DFT results

r2SCAN+rVV10 run on NaCl-type gadolinium arsenide, 155Gd Mössbauer spectrum finished: isomer shift against a source in SmPd3 (Gd) = 0.53 mm/s, quadrupole coupling (Gd) = -0.08 mm/s, field gradient Vzz (Gd) = -0.178 ×10²¹ V/m², field gradient's asymmetry (Gd) = 0.00